Computed values

Co2Pt2Ni3 (C2/m), (100) surface, 4.0 Å film / r²SCAN / WF 4.65 eV
NbWS₂Te₂, sulfur-site selenium (Se_{S}) (next to 2 Nb and 1 W) in a sheet, 1 in 12 / r²SCAN+SOC (remark: doubtful: the cells may differ in a second way, such as a distortion that only some of them made, so their differences needn't come from the stated change) / WF 5.03 eV
NiAlP, (110) film, about 12 Å thick (on the ordered crystal's own axes) / GGA-PBEsol / WF 4.48 eV
SrRuGe3 (I4mm), (100) surface, 6.6 Å film / GGA-PBEsol / WF 3.93 eV
HfTi2Te6, sheet / HSE / WF 4.80 eV
Sr₂LaAg₆, thin (101̄0)-oriented layer, about 14 Å thick ({11-20} on the underlying hexagonal axes), with Au for the outermost Ag / GGA-PBEsol / WF 3.41 eV
Pt₄Pd₃ (Immm, no. 71), (010) slab, 3.9 Å film / HSE / WF 5.42 eV
Zr₄RuRh (P4/mmm, no. 123), (110) slab, 4.6 Å film / r²SCAN+rVV10 / WF 3.90 eV